DFT results

ordered Mg<sub>0.4</sub>Zn<sub>0.6</sub>S (R3m)
functional: MACE-MPA-0 (machine-learned potential)
formation energy: -1.04 eV/atom

Al<sub>2</sub>InYN<sub>4</sub> (Pmm2)
functional: DFT-LDA
remark: doubtful: it includes the strain energy of another functional's geometry
formation energy: -1.17 eV/atom

c-BN
functional: DFT-LDA
formation energy: -1.60 eV/atom
experimental value: formation enthalpy = -266.8 kJ/mol (cubic (c-BN), 298 K, fluorine combustion calorimetry)

RuAlTi<sub>2</sub>O<sub>6</sub> (R3)
functional: GGA-PBE
formation energy: -2.43 eV/atom

PbZr<sub>2</sub>SiO<sub>8</sub> (I-4m2)
functional: GGA-PBEsol
formation energy: -2.58 eV/atom

GeSnO<sub>3</sub> (Pm-3m)
functional: GGA-PBE
formation energy: -0.84 eV/atom

HfSnS4 (P-4m2)
functional: GGA-PBE
formation energy: -0.73 eV/atom

WHfSe<sub>4</sub> (Pc)
functional: r²SCAN
remark: doubtful: it includes the strain energy of another functional's geometry
formation energy: -0.64 eV/atom

Y<sub>3</sub>ScO<sub>6</sub> (P-3m1)
functional: r2SCAN+rVV10
remark: doubtful: it includes the strain energy of another functional's geometry
formation energy: -3.74 eV/atom

ordered Sr<sub>0.5</sub>Ca<sub>0.5</sub>ZrO<sub>3</sub> (Imm2)
functional: DFT-LDA
formation energy: -3.71 eV/atom

GaIn<sub>2</sub>NAs<sub>2</sub> (P3m1)
functional: DFT-LDA
remark: doubtful: it includes the strain energy of another functional's geometry
formation energy: 0.02 eV/atom

TiZnNd<sub>2</sub>O<sub>6</sub> (P4/mmm)
functional: GGA-PBEsol
formation energy: -2.83 eV/atom

WZrSSe<sub>3</sub> (P3m1)
functional: GGA-PBE
remark: doubtful: it includes the strain energy of another functional's geometry
formation energy: -0.82 eV/atom

dirubidium molybdate (Fd-3m, cubic)
functional: DFT-LDA
formation energy: -2.31 eV/atom
experimental value: Rb2MoO4 (C2/m): formation enthalpy = -1493.7 kJ/mol

NbGaSe<sub>4</sub> (P2/m)
functional: r2SCAN+rVV10
remark: doubtful: it includes the strain energy of another functional's geometry
formation energy: -0.63 eV/atom

Sn<sub>5</sub>C<sub>3</sub>Ge<sub>2</sub> (P3m1)
functional: WC
formation energy: 0.68 eV/atom

Al<sub>5</sub>CuPt (Cm)
functional: BLYP
remark: doubtful: it includes the strain energy of another functional's geometry
formation energy: -0.34 eV/atom

NbTaC (P3m1), P3m1 order with 33% unlike pairs
functional: r²SCAN
formation energy: -0.68 eV/atom

cubic NbC
functional: DFT-LDA
formation energy: -0.64 eV/atom
experimental value: formation enthalpy = -33.2 kcal/mol (298 K)

Zn<sub>7</sub>S<sub>5</sub>Se<sub>2</sub> (R3m)
functional: GGA-PBE
formation energy: -0.83 eV/atom

MgB2F8 (P-3m1)
functional: r2SCAN+D3(BJ)
remark: doubtful: it includes the strain energy of another functional's geometry
formation energy: -3.27 eV/atom

NiMnSm<sub>2</sub>O<sub>6</sub> (P2<sub>1</sub>/c)
functional: PBE+U
formation energy: -2.82 eV/atom

PtOS (Cmmm)
functional: GGA-PBEsol
formation energy: -0.29 eV/atom

MoTiC (P31m)
functional: GGA-PBEsol
formation energy: -0.56 eV/atom

ordered ZnSe<sub>0.5</sub>Te<sub>0.5</sub> (P3m1)
functional: GGA-PBEsol
formation energy: -0.50 eV/atom

Zr<sub>3</sub>Al<sub>4</sub>C<sub>6</sub> (R-3m)
functional: PET-OMAD-S (machine-learned potential)
formation energy: -0.49 eV/atom

WNbS<sub>3</sub>Se (P3m1)
functional: TPSS
remark: doubtful: it includes the strain energy of another functional's geometry
formation energy: -0.82 eV/atom

Heusler MnFe2Al (Fm-3m)
functional: GGA-PBEsol
remark: not the ground state
formation energy: -0.20 eV/atom

CdCl<sub>2</sub> (P-4m2)
functional: PBE+D3(BJ)
formation energy: -1.13 eV/atom
experimental value: CdCl2 (C19, R-3m): formation enthalpy = -391.5 kJ/mol (298.15 K)

BiSr<sub>2</sub>AsO<sub>6</sub> (I4/m)
functional: GGA-PBE
formation energy: -1.89 eV/atom

Pd2NiGa (Pmm2)
functional: DFT-LDA
formation energy: -0.32 eV/atom

PtVS<sub>4</sub> (P2/m)
functional: DFT-LDA
remark: doubtful: it includes the strain energy of another functional's geometry
formation energy: -0.66 eV/atom